Computed values

## amorphous InZnO_x (In/Zn = 1/2), Zn atom (bonded to 4 O; 3.87 Å from the defect) at an O vacancy (charge +2; the missing O was bonded to 3 In and 2 Zn; nearest metals Zn at 2.2 Å, In at 2.4 Å, In at 2.4 Å, Zn at 2.4 Å and In at 2.6 Å)
r2SCAN results
remark: not checked against measurements; a learned potential made the glass; without the cell's charged background, about 0.2 eV higher per unit of positive charge; with the core hole its sign may differ
Zn 1s binding energy shift in the initial-state approximation, relative to the Zn mean in the pristine film: 0.36 eV
initial-state Zn 1s core-level binding energy shift relative to the same atom in the defect-free structure: 0.15 eV

## wz-AlN:Zn,Hf with 16.7% Zn and 16.7% Hf as percentages of all cation sites, no applied stress, one quasirandom Al32Zn8Hf8N48 supercell, lowest-energy route found for polarity inversion of 48 f.u., path unconstrained
r2SCAN+rVV10 results
remark: not checked against measurements
polarisation switching barrier: 73.7 meV per formula unit

## bare Mo(110) surface, surface Mo atom (bonded to 10 Mo, and to 2 C and Co of the adsorbate; 0.2 Å above the adsorbate-free surface's top heavy atom) beside intact adsorbed CoCp2, 0.89 nm⁻² coverage
PBEsol ΔSCF on r2SCAN+rVV10 geometries results
remark: its lab check passed, but had no case like this; partly dissociated, with a bond stretched by over 18%
Fermi-referenced Mo 3d5/2 XPS binding energy calibrated to a single measured peak: 227.81 eV
binding energy offset of the molybdenum 3d5/2 photoemission peak from the substrate's own peak: -0.08 eV

## SiBr2I2* → SiBr2I* + I* on the Si-terminated (10-11) surface of hexagonal MoSi2
RPBE//rev-vdW-DF2 results
remark: the surface itself rearranges; no saddle, as the path falls straight to the products; the reactant is unbound in this method, so this means little
activation energy along the proposed path, from the adsorbed reactant: 0.38 eV

## low-density non-crystalline InGaZnO4 (mass density 5.53 g/cm³), Zn atom (bonded to 5 O at 1.94 to 2.18 Å), pristine, quenched model 5
LAK on r2SCAN geometries results
remark: such values missed their lab check; a learned potential made the glass; the sign means little, as η is near 1
electric quadrupole interaction constant C_Q(⁶⁷Zn): -19.0 MHz

## NH2- and H-covered AlN(10-10), each outermost Al bearing one NH2 and each outermost N one H, reaction N-H* + MgCp2 → N-Mg(C5H5)* + CpH (first ligand exchange), 0.93 nm² surface cell
r2SCAN+rVV10 results
transition-state Bader charge of the reacting H atom: 0.25 e
transition-state Bader charge of the reacting Mg atom: 1.70 e

## non-crystalline Si3N4 with 4.3 surface NH2 and 4.3 surface NH per square nanometer, reaction RuO4 → RuO4* (in which the surface's Si-N bond parts) at a full inhibitor layer of methanesulfonic acid (bound by MeSO3H + NH2* → CH3SO3* + NH3; 3.4 per nm²), less one molecule per cell,, in-plane cell area 1.16 nm², pressure of the gas 10 Pa
transition-state theory on HSE06-D3(BJ)//r2SCAN+rVV10 results
remark: not checked against measurements; a structure isn't fully relaxed; from a constrained structure, not a true saddle; its edge-sharing tetrahedra may be unusually reactive; one patch of a glass that a learned potential made; the final products' energy is unknown; the slab has a lower form; with estimated vibrations
base-10 logarithm of the per-site net rate in s⁻¹ at 150 °C, assuming no competing reactions: -34.2
base-10 logarithm of the per-site net rate in s⁻¹ at 250 °C, assuming no competing reactions: -27.5
base-10 logarithm of the per-site net rate in s⁻¹ at 350 °C, assuming no competing reactions: -22.9

## otherwise hydrogen-covered silicon (110) face, band of the Si-H stretch of SiH bonded to three Si (2 modes per cell) at the reacting site before the step Si2H6(g) → SiH3* + SiH3* (at two bonded surface atoms (bare Ge and bare Ge)), cell area 1.3 nm²
r2SCAN+rVV10 results
average bond length for the stretching mode: 1.496 angstrom
longitudinal Cartesian force constant between the bonded atoms: 15.7 eV/Å²